aluminum nitride, strontium atom occupying an aluminum lattice site, charge +2, spin 3/2, about Cs symmetry, nucleus: Al with 4 N at 1.85 to 1.94 Å, 1.94 Å from the atom with the most spin, mean of 2 alike / DFT-HSE06 (remark: the ground state is unsure; the isotropic part lacks core polarization) / isotropic ²⁷Al HFCC: -6.85 MHz / ²⁷Al dipolar hyperfine coupling b (A$_∥$ = a$_{iso}$ + 2b): 0.28 MHz